Calculated properties

[optB88-vdW//rev-vdW-DF2] the reaction CH3CH2C(C)O* + O* → CH3CHC(C)O* + OH* on Mo(321) (remark: the same calculation in rev-vdW-DF2 missed its lab check): ΔE‡ from the separately adsorbed reactants = 1.32 eV
[RPBE//rev-vdW-DF2] surface reaction CH3CHC(C)O(ads) + O(ads) → CH2CHC(C)O(ads) + OH(ads) on Ru(10-15): ΔE‡ from the separately adsorbed reactants = 1.92 eV